Calculated properties

1. Mg4NiRh [I422]: r2SCAN+rVV10 total magnetic moment per atom 0.00 Bohr magnetons per atom
2. Ca6Al7O16 [I-43d]: r²SCAN total magnetic moment per atom 0.00 Bohr magnetons per atom
3. KSr3Sn11ReO16 [P1]: r²SCAN total magnetic moment per atom 0.00 Bohr magnetons per atom
4. PtPbSb [P2/m]: r²SCAN total magnetic moment per atom 0.00 Bohr magnetons per atom